r2SCAN predicts that an O atom (bonded to 1 In, 1 Ga and 1 Zn at 1.82 to 2.15 Å) in InGaZnO4 in a low-density amorphous state at 5.53 g/cm³ (defect-free, melt-quenched sample 1) (remark: such values missed their lab check; a learned potential made the glass) has a ¹⁷O quadrupole coupling C_Q (eQV_zz/h) of 5.11 MHz and a η (EFG) of 0.37.